PBE0-D3(BJ)//ωB97X-D3(BJ) run on HfF₄ + GeH₃ → HfF₃ + GeH₃F (abstraction, gas phase) (remark: the same calculation in ωB97M-V missed its lab check on transition metals' reaction enthalpies; strong spin-orbit coupling is left out) finished: enthalpy of reaction at 298 K = 128.5 kJ/mol
PBEsol on rescaled r2SCAN geometries run on diplatinum silicide (Pt₂Si) (I4/mmm, #139), isolated [100] nanowire with a diameter of 0.45 nm, made, wire stoichiometry Pt₂Si₂, 4 atoms in the 1D unit cell finished: N(E_F) = 0.802 states/(eV atom)
r2SCAN on HSE06 geometries run on zincite (zinc monoxide), Ag–vacancy complex (Ag(Zn)–Va(Zn)), charge -2, spin 1/2, about Cs symmetry, nucleus: O with 2 Zn at 1.89 Å and 1 Ag at 1.97 Å, 1.97 Å from the atom with the most spin (remark: in a test radical the isotropic part was over 25% off the all-electron value) finished: isotropic ¹⁷O hyperfine constant A_iso = -36.8 MHz, ¹⁷O dipolar hyperfine coupling T (A∥ = a_iso + 2T) = -39.4 MHz
hybrid DFT (HSE06) run on monoclinic hafnium(IV) oxide, Sc–Y complex (Sc(Hf)–Y(Hf)), charge -1, spin 1/2, about C1 symmetry, nucleus: Y with 7 O at 2.18 to 2.37 Å, part of the defect, 3.63 Å from the atom with the most spin (remark: this charge is never the stable one; the isotropic part lacks core polarization) finished: ⁸⁹Y Fermi contact coupling a_iso = 0.54 MHz, Y-89 axial HFCC b (A∥ = a_iso + 2b) = 0.06 MHz
r2SCAN ΔSCF on r2SCAN+rVV10 geometries run on pristine (0001) facet of hexagonal-phase La₂O₃, surface O atom (bonded to 2 La, and to Mo of the adsorbate; 1.0 Å above the adsorbate-free surface's top heavy atom) beside intact adsorbed MoF6, adsorption density 0.83 nm⁻² (remark: its lab check passed, but had no case like this; partly dissociated, with a bond stretched by over 18%; the substrate's O line converged slowly; at best metastable, as a reacted form is lower; a bond of the surface opens; a little less sure, as it converged slowly) finished: O 1s BE shift from the substrate signal = 2.98 eV, final-state term of ΔE_B(O 1s) relative to the substrate peak = 0.47 eV
PBEsol ΔSCF on r2SCAN+rVV10 geometries run on Ru(0001)-(1×1)-H with H in all fcc hollows, Si atom (in C8H23N2Si; bonded to 2 H and 2 N, and to 2 Ru of the surface) of reacted SiH2(NEt2)2 (turned into C8H23N2Si (with H from the slab, on Ru)), adsorption density 0.63 nm⁻² (remark: its lab check passed, but had no case like this; other products may be lower) finished: Si 2p3/2 core-level binding energy relative to E_F (calibrated against one experimental peak) = 101.05 eV
hybrid DFT (HSE06) run on HfZrO4 (Pc), C on O's site next to interstitial H, on the O site with 1 Hf + 2 Zr neighbours at a mean 2.11 Å, net spin 0 μB at charge +1 and 1 μB at charge 0 (remark: a lower electronic state was found; one charge is never the lowest (negative U); one vibration describes it poorly; such values missed their lab check) finished: Huang–Rhys factor S for relaxation in charge state +1 from the geometry of charge state 0 = 38, energy of the effective phonon mode at charge +1, 1D configuration coordinate for the +1/0 transition = 67 meV, energy of the effective phonon mode at charge 0, 1D configuration coordinate for the +1/0 transition = 37 meV
DFT (r2SCAN) run on Zn-on-Si substitutional defect near the amorphous SiO₂/amorphous InGaZnO₄ heterointerface, site in the amorphous SiO₂ film, 0.8 Å off interface 2, CN = 4 (O) (remark: one site in one model; includes a wider rearrangement of the stack; involves a charge at which the stack's own anions bond to each other; not converged with the cell's size; the same calculation in HSE06 missed its lab check) finished: (0/-2) charge transition level above the VBM of amorphous InGaZnO₄ = 0.81 eV
HISS run on interstitial H in amorphous In-Hf-Zn oxide (In:Hf:Zn = 3:1:2), 145-atom sample no. 4, Fermi level at the conduction band minimum, against ½H2 (remark: a learned potential made the glass; not checked against measurements; includes a lasting rearrangement of the glass) finished: minimum E_form over sites (q = -1, hydroxyl next to 2 trapped electrons) = -0.24 eV
harmonic transition-state theory on r2SCAN+rVV10//rev-vdW-DF2 run on CH₃O* → CH₃* + O* on the Mo/Si-terminated (110) surface of tetragonal MoSi₂ (remark: the same calculation in rev-vdW-DF2 missed its lab check on barriers) finished: log10 of the rate constant of the forward reaction in s⁻¹ at 200 °C = -0.4, log10 of the rate constant of the forward reaction in s⁻¹ at 300 °C = 1.8, log10 of the rate constant of the forward reaction in s⁻¹ at 400 °C = 3.4, base-10 logarithm of the per-site reverse rate constant in s⁻¹ at 300 °C and unit coverages = -5.5
r2SCAN+rVV10 run on one Hf atom on a free-standing 1H-WSe₂ sheet with a WSe3 vacancy complex cut from the top side, three Se neighbours of the missing W being absent (remark: this method missed its lab check) finished: E_bind at the most favourable binding site, free-atom reference, positive when bound = 8.47 eV, relative energy of the deepest site (zero: Hf atom in its bulk) = -1.78 eV, energy change from an adatom on the pristine sheet to the most stable site = -6.69 eV
CCSD(T)//ωB97X-D3(BJ) run on reaction of WH₂F₄ with H₂ to form WH₃F₃ and HF in the gas phase (remark: the same calculation in ωB97M-V missed its lab check on transition metals' reaction enthalpies) finished: enthalpy of reaction at 298 K = 63.4 kJ/mol